Calculated properties

HSE06@PBE gives Cd₂MgO₆Zn₃ (Cm) (+3.6% biaxial strain parallel to (100), zero out-of-plane strain) a calculated bandgap energy of 2.01 eV.
Measurements on CdS (zincblende, F-43m) at ambient pressure find a band gap of 2.4 eV (300 K, direct). PBE predicts that zinc-blende cadmium(II) sulfide (F4̄3m) (at 2 GPa) has a calculated bandgap energy of 1.11 eV.
HSE06@PBE predicts that AlGa₃O₈Zn₂ (R3̄m) (ε_biax = -1.5% in the (0001) plane) has a calculated bandgap energy of 4.74 eV.
PBEsol0 gives AgSScSe (Cc) a calculated bandgap energy of 3.20 eV.